DFT results

In the lab, CdS (F-43m) shows an electronic permittivity of 5.27 (zincblende) and a refractive index of 2.5 (hawleyite, at 589 nm). In the lab, CdS (P63mc) shows a size of the birefringence of 0.018 (single crystal, at 650 nm). When zinc-blende cadmium sulphide (F$\bar{4}$3m, No. 216) is calculated with r2SCAN+D4, the ⟨ε$_∞$⟩ is 5.488, the orientationally averaged refractive index in the long-wavelength limit is 2.343 and the n$_e$ − n$_o$ is 0.000.

We ran HSE06 on Ti3SnC (Pm-3m) (remark: without LO-TO splitting) and found that its highest optical phonon frequency at Γ is 629 cm⁻¹.

When orthorhombic V$_5$Os (Cmmm, No. 65) is calculated with r2SCAN (remark: without LO-TO splitting), the highest optical phonon frequency at Γ is 315 cm⁻¹.

When orthorhombic CdGePSb (I2$_1$2$_1$2$_1$, No. 24) is calculated with PBEsol, the formation energy per atom is 0.03 eV per atom.

We ran DD-RSH-CAM on LiBeAs (P63/mmc) and found that its computed lowest direct band-gap energy E$_{dir}$ is 2.454 eV.

When L12 Pt$_3$Sn (Pm$\bar{3}$m, No. 221) ((001) biaxial strain, ε = -2%) is calculated with PBEsol, the computed bandgap energy is 0.00 eV.

We ran HSE06 on SrRhSn (P4/nmm) and found that its formation energy per atom is -0.73 eV per atom.

When triclinic Pd$_2$CuZn (P$\bar{1}$, No. 2) is calculated with PBEsol+DMFT, the maximum PM-phase persistent d-shell moment is 0.012 μ_B, the instantaneous d-shell moment (maximum over sites) is 0.568 μ_B and the quasiparticle mass renormalization is 1.016.

We ran r2SCAN on Li2TiTeO6 (Fm-3m) and found that its formation energy per atom is -2.06 eV per atom.

When rhombohedral Pb$_4$CdS$_5$ (R$\bar{3}$m, No. 166) is calculated with PET-OMAD-S (machine-learned potential), the c$_{44}$ is 35.54 GPa, the ν$_{VRH}$ is 0.324, the longitudinal wave velocity of the polycrystalline aggregate is 3.432 km s⁻¹, the transverse sound velocity v$_t$ of the polycrystalline aggregate is 1.752 km s⁻¹ and the Θ$_D$ (elastic) is 201.5 K.

We ran r2SCAN on triclinic Tl$_2$SiSe$_3$ (P$\bar{1}$, No. 2) ((001) biaxial strain, ε = -1.6%) and found that its strain energy per atom is 1.660 meV/atom and its average in-plane normal stress (+ tensile, − compressive) is -0.546 GPa.

We ran AFQMC on MgH4O2BrCl (Cm) and found that its cohesive energy is 3.560 eV per atom.

We ran r2SCAN on hexagonal Mg$_2$LaZnP$_3$ (P6$_3$/mmc, No. 194) and found that its directionally averaged hole effective mass (harmonic mean) is 0.287 m0.

We ran HISS on monoclinic ordered BaSn$_{0.5}$Ge$_{0.5}$ (C2, No. 5) and found that its computed bandgap energy is 0.00 eV.

We ran PBEsol on CdAlAsSe (R3m) (remark: doubtful) and found that its static relative permittivity is 11.7.

We ran PBEsol on hexagonal Sc$_2$TiZn$_6$ (P6/mmm, No. 191) and found that its V/N is 15.9 Å³/atom.